Simulation summary

Crystal	Symmetry	System	Functional	Remark	Result
OH on the fully C–H terminated 4H-SiC(0001̄) surface	-	non-dissociative adsorption, θ = 1.02 nm⁻²	HSE06-D3//r2SCAN+rVV10	not checked against measurements; a bond of the surface opens	electronic adsorption energy ΔE_ads, exothermic negative -1.28 eV
O interstitial near the o-Hf₀.₅Zr₀.₅O₂(100)/a-Al₂O₃ interface	-	amorphous Al₂O₃ layer, 4.1 Å away from interface 1, bonded to 3 aluminum atom(s) when the charge is 0 and 3 when it is -2	HISS	one site in one model; a metastable level in HSE06; its depth differs with its charge; the same calculation in HSE06 missed its lab check	defect charge transition energy (-1/-2) above the valence band edge of orthorhombic Hf₀.₅Zr₀.₅O₂ 2.18 eV
polar Pca2_1 Hf₀.₅Zr₀.₅O₂(001) slab between the (110) faces of two molybdenum electrodes shorted together	-	8-cation-layer film, cation-ordered, strained bcc Mo electrodes matching the film, abrupt single domain, cubic fluorite taken as zero polarization, Ti in place of Mo in the top electrode's first plane, the top interface at the tail of P	r2SCAN+rVV10	not checked against measurements	out-of-plane polarisation at the film centre normalised to the bulk value 108 %
uncovered (111) face of iridium	-	C atom (in C8H24N4Ta; bonded to 3 H and N; one of 8 alike) of the adsorbed product of the step Ta(NMe2)5 → Ta(NMe2)4* + NMe2*, areal coverage of 0.98 per square nanometer	r2SCAN+rVV10	the product may have lower forms	shortest C–H bond 1.09 angstrom; max. C-H bond distance 1.10 angstrom; r(C-N) 1.47 angstrom; height h above the top non-H atom of the adsorbate-free slab 2.8 angstrom
reaction TaBr₅* + H* → TaBr₄* + HBr* on Si-terminated TaSi₂(101̄2) precovered with 13.8 H per nm²	-	simulation cell of 1.53 nm² in the surface plane	r2SCAN+rVV10//rev-vdW-DF2	the same calculation in rev-vdW-DF2 missed its lab check on clean surfaces' barriers; the barrier may be too high, as the path starts above the reactants' lowest state; the layer rearranges into a higher form than its reference, and a lower one may exist; it binds differently on the clean surface	ΔETS relative to the clean surface (gas-phase reference for both) 1.52 eV
phosphorus substituting for silicon with added hydrogen close to the interface between Si₃N₄ and Si(001)	-	z = 9.3 Å into Si, with z = 0 at interface 1	HSE06	one site in one model; not checked against measurements	binding energy Eb referenced to an isolated H atom, positive for a bound state, with the defect charge unchanged at +1 0.77 eV
β-Ga2O3 (C2/m) with Bi on 4.17% of the Ga sites (1.6×10²¹ cm⁻³)	-	periodic array of neutral dopants, site beside 6 O, at the undoped r2SCAN lattice, site symmetry m, no spin-orbit coupling	TASK on r2SCAN geometries	not checked against measurements	computed mean energy of the Bi s in-gap level relative to the valence band maximum 1.46 eV; computed Bi s in-gap band minimum above the valence-band edge 1.32 eV; computed Bi s in-gap band maximum above the valence-band maximum 1.53 eV; Bi s defect-level occupancy in the gap 100 %; share on Bi of the Bi s level in the gap 28 %
diamond cubic silicon	-	Rhᵢ defect, charge +1, spin 1, about Td symmetry, nucleus: Si with 4 Si at 2.35 Å, 5.93 Å from the atom with the most spin, mean of 12 alike	PBEsol on HSE06 geometries	not a gapped ground state in this method; the isotropic part lacks core polarization	A_iso(²⁹Si) -0.89 MHz; anisotropic ²⁹Si hyperfine constant b (A∥ = a + 2b) -0.32 MHz
hydrogen interstitial in melt-quenched amorphous InGaZnO₄ (270 K/ps)	-	q = +1, hydroxyl site: O coordinated by Zn (1.97 Å), Zn (2.06 Å), Ga (2.10 Å), next O 1.76 Å away from H	r²SCAN	a learned potential made the glass; this method's wavenumbers just missed their lab check	O-H stretching mode frequency (harmonic) 3367 cm^-1; R_O-H 0.984 angstrom; Bader charge of H 0.61 e
uncovered (111) face of silver	-	band of the symmetric C-H stretch of CH3 bonded to Si (3 modes per cell) at the reacting site after the step SiMe3(NMe2) → SiMe3* + NMe2*, lateral cell size 1.2 nm²	rev-vdW-DF2	such values missed their lab check in r2SCAN+rVV10; the product may have lower forms	harmonic vibrational frequency (intensity-weighted average) 2902 cm^-1
clean rutile GeO₂(110) surface	-	etch step CH3F(g) → CH3 (on 1 O) + F (on 1 Ge) (CH3F breaking its C-F bond), periodic slab with a lateral area of 1.07 nm²	r2SCAN+rVV10	sensitive to the slab's thickness	outward supercell dipole with surface-bound products minus that of the starting surface 0.28 e Å
TaC	Fm-3m	Cd migration by the vacancy mechanism, on Ta's site, paired with a vacancy of Ta	optB86b-vdW on r2SCAN geometries	not checked against measurements; an upper bound; activation energies built on it missed their lab check	3D migration barrier 5.21 eV; energy of the highest solute–vacancy exchange transition state above the lowest-energy solute–vacancy pair 1.28 eV